First-principles data

Ag8GeTe6 (P1) was studied in r2SCAN+rVV10, where its E_hull equals 14 meV atom⁻¹, its cohesive energy (E_coh) equals 3.02 eV atom⁻¹, its density equals 7.24 g/cm3 and its formation energy with SOC equals -0.055 eV atom⁻¹. Experimentally, Ag8GeTe6 (γ, F-43m) has a formation enthalpy of -221 kJ/mol (298 K, EMF). Experimentally, Ag8GeTe6 (γ, cubic, F-43m) has a density of 7.3 g/cm³ (X-ray density).